Simulation summary

We ran DFT (r2SCAN) on a V<sub>Mg</sub><sup>0</sup> center in magnesium ruthenium cobalt germanide (MgRuCoGe) (space group F-43m) (cell size N<sub>atoms</sub> = 32) and found that its mean outward shift of the defect site's first shell of neighbours is -0.097 Å and its largest shift of a host atom is 0.187 Å.
We ran DFT (r2SCAN) on a neutral B vacancy in YPd3AuB (space group P-31m) (36-atom cell) and found that its mean outward shift of the defect site's first shell of neighbours is -0.016 Å and its largest shift of a host atom is 0.125 Å.
When a neutral Pd vacancy (site 3 of 3) in Sr2CaPd4Sb3 (space group P-4m2) (30-atom cell) is calculated with DFT (r2SCAN), the mean outward shift of the defect site's first shell of neighbours is -0.095 Å and the largest shift of a host atom is 0.306 Å.
We ran DFT (r2SCAN) on a neutral Hf vacancy in HfMnIr2 (space group Pmmm) (32-atom cell) and found that its mean outward shift of the defect site's first shell of neighbours is -0.072 Å and its largest shift of a host atom is 0.124 Å.
We ran DFT (PBEsol) on an Al<sub>Pu</sub><sup>0</sup> center in intermetallic PuAl<sub>2</sub> (space group Fd-3m) (cell size N<sub>atoms</sub> = 24) and found that its mean outward shift of the defect site's first shell of neighbours is 0.008 Å and its largest shift of a host atom is 0.015 Å.
When a neutral Al vacancy (site 2 of 2) in InGaAl2P4 (space group R3m) (32-atom cell) is calculated with DFT (r2SCAN), the mean outward shift of the defect site's first shell of neighbours is 0.041 Å and the largest shift of a host atom is 0.067 Å.
We ran DFT (r2SCAN) on a V<sub>Ti</sub><sup>0</sup> center (11-fold site) in titanium cobalt sulfide (Ti<sub>6</sub>CoS<sub>2</sub>) (space group P31m) (cell size N<sub>atoms</sub> = 27) and found that its mean outward shift of the defect site's first shell of neighbours is -0.039 Å and its largest shift of a host atom is 0.204 Å.
When a Ga<sub>In</sub><sup>0</sup> center (next to 2 As and 2 P) in As<sub>4</sub>Ga<sub>2</sub>In<sub>3</sub>P (space group Cm) (cell size N<sub>atoms</sub> = 30) is calculated with DFT (r2SCAN), the mean outward shift of the defect site's first shell of neighbours is -0.142 Å and the largest shift of a host atom is 0.145 Å.
When a Se<sub>Sn</sub><sup>0</sup> center in potassium tin selenide (K<sub>2</sub>SnSe<sub>3</sub>) (space group P-1) (cell size N<sub>atoms</sub> = 36) is calculated with hybrid DFT (HSE06), the mean outward shift of the defect site's first shell of neighbours is -0.010 Å and the largest shift of a host atom is 0.600 Å.
When a V<sub>Pt</sub><sup>0</sup> center (site 4 of 5) in intermetallic MoCrPt<sub>14</sub> (space group P4/mmm) (cell size N<sub>atoms</sub> = 32) is calculated with DFT (r2SCAN), the mean outward shift of the defect site's first shell of neighbours is -0.075 Å and the largest shift of a host atom is 0.088 Å.
We ran DFT (r2SCAN) on a neutral Mo vacancy in ZrMoAl6 (space group P4/mmm) (32-atom cell) and found that its mean outward shift of the defect site's first shell of neighbours is -0.007 Å and its largest shift of a host atom is 0.100 Å.
When a V<sub>W</sub><sup>0</sup> center (site 3 of 3) in MoS<sub>5</sub>Te<sub>3</sub>W<sub>3</sub> (space group Cm) (cell size N<sub>atoms</sub> = 24) is calculated with r2SCAN+D3(BJ), the mean outward shift of the defect site's first shell of neighbours is -0.265 Å and the largest shift of a host atom is 0.539 Å.
We ran DFT (r2SCAN) on a neutral Zr-on-Zn antisite in Zr4ZnGa (space group P4/mcc) (24-atom cell) and found that its mean outward shift of the defect site's first shell of neighbours is 0.063 Å and its largest shift of a host atom is 0.086 Å.
When a Pt<sub>S</sub><sup>0</sup> center (site 3 of 3) in Pt<sub>4</sub>S<sub>3</sub>Se<sub>4</sub>Te (space group Cm) (cell size N<sub>atoms</sub> = 24) is calculated with r2SCAN+rVV10, the mean outward shift of the defect site's first shell of neighbours is -0.054 Å and the largest shift of a host atom is 0.187 Å.
When an In<sub>As</sub><sup>0</sup> center (site 1 of 3) in Al<sub>2</sub>As<sub>6</sub>In<sub>5</sub>P (space group I-4m2) (cell size N<sub>atoms</sub> = 28) is calculated with DFT (r2SCAN), the mean outward shift of the defect site's first shell of neighbours is 0.148 Å and the largest shift of a host atom is 0.211 Å.
When a neutral Ag vacancy in Mg3La4Ag (space group P4/mmm) (32-atom cell) is calculated with DFT (r2SCAN), the mean outward shift of the defect site's first shell of neighbours is -0.036 Å and the largest shift of a host atom is 0.097 Å.